First-principles data

SCAN run on Al2FeLa3O9 (P4/mmm) (remark: doubtful: it includes the strain energy of another functional's geometry) finished: energy of formation = -3.4 eV/atom
GGA-PBEsol run on Co4Fe5Ni (P4/mmm) (remark: doubtful) finished: energy of formation = 0.0 eV/atom
r²SCAN run on C14 Laves phase NbFe2 (P63/mmc), spins ferromagnetic (remark: doubtful) finished: energy of formation = 0.0 eV/atom; vs measured: NbFe2 (P63/mmc): formation enthalpy -11.1 kcal/mol (298 K)
GGA-PBEsol run on EuZnSi (Immm) finished: energy of formation = -0.6 eV/atom